ZrPdGe2 [P4/nmm], on the lattice of ZrAuGe2 by r²SCAN (remark: doubtful) → average DOS within approximately ±0.2 eV of the Fermi level 0.591 states/eV per atom
rhombohedral Ba4N2HBr [R-3m], +0.75% isotropic strain within the (0001) plane by GGA-PBEsol → lowest optical phonon frequency at Γ (imaginary shown as negative) 21.91 cm-1
tetragonal BaRuIrGe2 [I-4m2] by revTPSS → ΔHf -0.56 eV per atom
tetragonal TiPdAu [I4mm], -1% isotropic strain within the (110) plane by HSE (remark: without LO-TO splitting) → highest-frequency Γ mode without LO–TO splitting 225 cm-1
CrVCoSi [F-43m] by PBEsol+DMFT → long-time d-shell moment in the paramagnet (maximum over sites) 0.097 μ_B, maximum instantaneous local moment of a d shell 1.791 μ_B, quasiparticle mass renormalization 1.236
monoclinic scandium(III) oxide, under uniaxial strain of +1.5% in the [001] direction, other dimensions fixed by r²SCAN → static dielectric constant κ 24.5 [experiment: unstrained Sc2O3 (Ia-3): static permittivity = 14.5]
monoclinic Cu3YAl2O6 [C2/m] by MACE-MPA-0 (machine-learned potential) (remark: doubtful: the cell and its end members may not have kept one structure) → ΔE_mix vs. R-3m CuAlO2 and R-3m CuYO2 67.46 meV per atom
orthorhombic MgLu2O4 [Cmce] by HLE17 → electron effective mass m* 0.39 m_0